| Formula | Symmetry | System | Theory | Remark | Result |
|---|---|---|---|---|---|
| cubic S | Pm-3m, No. 221 | +1.5% uniaxial strain along [111] | TPSS | doubtful: the k-mesh, or the interpolation on it, may be too coarse | energy relative to the unstrained cell -0.678 meV/atom; uniaxial stress, positive in tension -0.185 GPa |
| rock salt ScN | - | +3% biaxial strain in the (001) plane | PBEsol | - | energy relative to the unstrained cell 26.30 meV/atom; mean in-plane stress, positive in tension 11.88 GPa |
| orthorhombic AuRbO2 | Cmcm, No. 63 | +2.4% biaxial strain in the (001) plane | revPBE | - | energy relative to the unstrained cell 4.058 meV/atom; mean in-plane stress, positive in tension 1.027 GPa |
| SnTiS4 | - | 2D slab, +1% biaxial strain in its plane | PBE | - | energy relative to the unstrained cell 1.536 meV/atom; mean in-plane stress, positive in tension 0.778 N/m |
| trigonal ZrSSe | P3m1, No. 156 | +2.4% uniaxial strain along [11-20] | optB88-vdW | - | energy relative to the unstrained cell 4.801 meV/atom; uniaxial stress, positive in tension 2.604 GPa |
| MgZnO2 | P3m1 | +0.8% biaxial strain in the (0001) plane | PBE+D3(BJ) | - | energy relative to the unstrained cell 0.862 meV/atom; mean in-plane stress, positive in tension 1.499 GPa |
| monoclinic Zr3Hf3N4O6 | Cm, No. 8 | +3% uniaxial strain along [010], other dimensions held | r2SCAN | - | energy relative to the unstrained cell 11.77 meV/atom; uniaxial stress, positive in tension 8.993 GPa |
| PbSnO2 | - | sheet, +1.5% uniaxial strain along a shortest lattice vector | PBEsol | - | energy relative to the unstrained cell -0.059 meV/atom; uniaxial stress, positive in tension -0.034 N/m |
| trigonal AlGa5P4As2 | P3m1, No. 156 | +1.6% uniaxial strain along [11-20] | GFN1-xTB (tight binding) | - | energy relative to the unstrained cell 1.147 meV/atom; uniaxial stress, positive in tension 1.013 GPa |
| tetragonal VTaSc2O8 | I-4, No. 82 | +3% biaxial strain in the (001) plane | PBEsol | - | energy relative to the unstrained cell 21.38 meV/atom; mean in-plane stress, positive in tension 9.944 GPa |
| Rb2InCuCl6 | Fm-3m | -2.4% biaxial strain in the (001) plane | PET-OMAD-S (machine-learned potential) | - | energy relative to the unstrained cell 4.931 meV/atom; mean in-plane stress, positive in tension -1.513 GPa |
| tetragonal BaTiO3 | P4mm | -3.6% biaxial strain in the (001) plane | PBE | - | energy relative to the unstrained cell 19.90 meV/atom; mean in-plane stress, positive in tension -5.107 GPa |